DFT results

Crystal & Symmetry & Method & Result \\
\hline
K2CuOsO6 & I4/mmm, No. 139 & r2SCAN meta-GGA & largest atomic moment 0.66 μB; magnetisation 0.00 T; lead of parallel spins over the best other order -60 meV per magnetic atom \\
Cs7I6 & R-3, No. 148 & r2SCAN meta-GGA & largest atomic moment 0.02 μB \\